Computed values

r²SCAN predicts that interstitial Cu at the perfect screw dislocation in Si (Fd-3m) (Burgers vector 1/2⟨110⟩, line along ⟨110⟩, core structure: glide set, reconstructed with a double period, one defect per 15.4 Å of line) (remark: this method missed its lab check; the clean core has a lower form, which was corrected for) has a defect–dislocation binding energy at E_F = E_V + 0.21 eV, positive for attraction of 0.54 eV and a defect–dislocation binding energy at E_F = E_V + 0.57 eV, positive for attraction of 0.69 eV.
RPBE on PBEsol geometries predicts that interstitial S at the 1/2⟨111⟩ edge dislocation in Mo (Im-3m) (Burgers vector 1/2⟨111⟩, line along ⟨112⟩, glide plane (110), one defect per 7.7 Å of line) (remark: the same calculation in r2SCAN missed its lab check in other metals) has a defect–dislocation binding energy, positive for attraction of 4.40 eV.
r²SCAN gives nitrogen on the carbon sublattice at the C core of a basal 90° Shockley partial in SiC (P6_3mc) (4H polytype, Burgers vector 1/3⟨1-100⟩, line along ⟨11-20⟩, glide plane (0001), core structure: glide set, with the double-period reconstruction, one defect per 12.3 Å of line) (remark: this method missed its lab check in Si) a defect–dislocation binding energy at E_F = E_V + 0.48 eV, positive for attraction of 0.52 eV and a defect–dislocation binding energy at E_F = E_V + 2.4 eV, positive for attraction of 2.60 eV.
HSE06 on r²SCAN geometries predicts that the Ga vacancy at the Ga core of the 30° Shockley partial in GaAs (F-43m) (Burgers vector 1/6⟨112⟩, line along ⟨110⟩, glide plane (111), core structure: glide set, with its core atoms paired along the line, one defect per 16.0 Å of line) (remark: the same calculation in r2SCAN missed its lab check in Si; includes the potential of a charged line, which depends on the cell) has a defect–dislocation binding energy at midgap E_F, q = -1 at the core and q = -2 in the bulk, positive for attraction of 1.79 eV, an E_b to the dislocation (q = +1, E_b > 0 attractive) of 2.22 eV and an E_b to the dislocation (q = -1, E_b > 0 attractive) of 2.07 eV.
r²SCAN gives In on Ga's site at the threading screw (c-type) dislocation in GaN (P63mc) (Burgers vector [0001], line along [0001], lowest core structure found, one defect per 10.4 Å of line) (remark: this method missed its lab check in Si) a defect–dislocation binding energy at E_F = E_V + 1.02 eV, positive for attraction of 0.68 eV and a defect–dislocation binding energy at E_F = E_V + 2.25 eV, positive for attraction of 0.68 eV.
PBEsol predicts that substitutional V on the Ru site at a prismatic ⟨a⟩ edge dislocation in Ru (P6_3/mmc) (1/3⟨11-20⟩(1-100) slip system, line direction ξ = [0001], 1 defect per 8.5 Å of line length) (remark: the same calculation in r2SCAN missed its lab check in other metals) has a defect–dislocation binding energy, positive for attraction of 0.54 eV.
r²SCAN on PBEsol geometries predicts that S_i at the 1/2⟨110⟩ 60° dislocation in Cu (Fm-3m) (b = 1/2⟨110⟩, line direction ⟨110⟩, slip plane (111), defect spacing of 7.6 Å along the line) (remark: this method missed its lab check) has a defect–dislocation binding energy, positive for attraction of 1.49 eV.
dielectric-dependent r²SCAN hybrid on r²SCAN geometries gives Bi_Ge at the 30° Shockley partial in Ge (Fd-3m) (Burgers vector 1/6⟨112⟩, line along ⟨110⟩, glide plane (111), core structure: glide set, with its core atoms paired along the line, one defect per 16.1 Å of line) (remark: the same calculation in r2SCAN missed its lab check in Si; an electronic state is unsure) an E_b to the dislocation (q = +1, E_b > 0 attractive) of 0.29 eV.